Simulation summary

* rhombohedral sodium gold thallium arsenide (Na2Au3TlAs2) (space group R-3m): r2SCAN meta-GGA magnetic moment 0.00 μB per atom